Computed values

Within r2SCAN+rVV10, a neutral silver monovacancy in AgInMg$_{2}$Se$_{4}$ (Cm) (Ag-rich) is found to have an E$_{form}$ of 0.70 eV.
The (1 1 1) surface plane of Ni$_{4}$SnZr (F$\bar{4}$3m) was studied in RPBE, where its *OH adsorption energy ΔE from RPBE equals -0.32 eV, its DFT-RPBE adsorption energy E$_{ads}$ of Cl equals -1.40 eV and its difference in adsorption energy (Cl minus OH) calculated with the RPBE functional equals -1.086 eV.
Within r2SCAN+rVV10, the (1 1 2) surface plane of Au$_{3}$Zr$_{2}$ (P4/nmm) is found to have a work function of 3.92 eV.
CaRhSb (Pnma) (compare: mixture) was studied in RPBE, where its RPBE band gap equals 0.00 eV.
Within evGW0 from r2SCAN, AlO$_{6}$Y$_{3}$ (Cmc2$_{1}$) is found to have a minimum direct band gap (evGW0) of 7.16 eV.
Within r2SCAN+rVV10, the (01-12) surface of Sb3S2 (R-3m) is found to have a specific surface energy of 0.11 J/m2.
The (01$\bar{1}$8) surface plane of Ba$_{4}$O$_{3}$ (R$\bar{3}$m) was studied in r2SCAN+rVV10, where its work function equals 2.59 eV.
Within r²SCAN, the (0 0 1) surface plane of GaIr$_{2}$Y$_{2}$ (C2/c) is found to have a specific surface energy of 1.48 J/m2.
Within r²SCAN, the (1 1 2) surface plane of Bi$_{3}$In$_{3}$La$_{2}$ (Pmmm) is found to have a non-dissociative H$_{2}$O adsorption energy with the r2SCAN functional of -0.78 eV.
Within an estimate of Ce³⁺'s light (r2SCAN+U ΔSCF and a learned potential's force constants), Lu$_{4}$O$_{9}$Sr$_{3}$ (R3) (site: Sr1) is found to have an estimated Stokes shift of the Ce³⁺ emission of 0.64 eV and an estimated FWHM of each of the two Ce³⁺ emission bands at 300 K of 329 meV.
The (0 0 1) surface plane of Cu$_{2}$Ga$_{3}$Hf$_{2}$ (I4/mmm) was studied in r²SCAN, where its specific surface energy equals 0.88 J/m2.
The (1 0 0) surface plane of GaSe$_{4}$Ta$_{4}$Te$_{4}$ (F$\bar{4}$3m) (slab: large) was studied in r²SCAN, where its H$_{2}$O adsorption energy (r2SCAN) equals -0.76 eV.
Within r²SCAN, O$_{72}$SnSr$_{11}$V$_{24}$ (Pm) is found to have a magnetic moment of 0.00 μ_B/atom.
Within r²SCAN, SrRh4As3 (Pnma) is found to have a ρ of 8.27 g/cc, a formation energy ΔE$_{cp}$ relative to the most competing phases of 18 meV/atom, an E$_{coh}$ of 4.76 eV/atom and a total DOS at the Fermi energy of 0.42 per eV per atom.
Within r²SCAN, IrNiZr (Imma) is found to have a mean atomic volume of 15.2 Å3/atom.
Within HSE06 with spin-orbit coupling where it matters, at 300 K, CdO$_{5}$Ti$_{2}$ (Cmcm) is found to have a m*$_{DOS}$,e (HSE06) of 2.76 m_0.
Within r²SCAN, the (10$\bar{1}$0) surface plane of AuLaO$_{2}$ (P6$_{3}$/mmc) is found to have a VBM depth below vacuum of 5.24 eV.
Within RPBE, the (3 1 $\bar{2}$) surface plane of N$_{5}$Sc$_{4}$Ti (C2/m) (remark: on (31−2), O next to Sc, H to N) is found to have a RPBE dissociative adsorption energy of H$_{2}$O (adjacent fragments) of -0.71 eV.
CaMgGeO4 (Pnma) was studied in r²SCAN, where its ρ equals 3.73 g/cc, its formation energy ΔE$_{cp}$ relative to the most competing phases equals 0 meV/atom and its E$_{coh}$ equals 5.40 eV/atom.
Within r2SCAN+rVV10, Ge$_{2}$SrZn (P2$_{1}$/m) is found to have a ρ of 5.73 g/cc, a formation energy ΔE$_{cp}$ relative to the most competing phases of 23 meV/atom, an E$_{coh}$ of 3.41 eV/atom and a total DOS at the Fermi energy of 0.12 per eV per atom.
Ca$_{16}$O$_{32}$RuSi$_{7}$ (P1) was studied in r²SCAN, where its magnetic moment equals 0.00 μ_B/atom.
Within r²SCAN, CrCu$_{3}$Te$_{4}$ (P$\bar{4}$3m) is found to have a largest atomic magnetic moment of 2.75 μ_B, a magnetization of 0.00 T, an abs(P(E$_{F}$)) of 0.00 % and an energy change from FM to the most stable non-FM ordering of -67 meV per magnetic atom.
CN$_{4}$Zr$_{2}$ (P$\bar{3}$m1) was studied in HSE06, where its computed band-gap energy equals 3.04 eV.
Zn2SnGeN4 (Pmn21) was studied in r²SCAN, where its magnetic moment equals 0.00 μ_B/atom.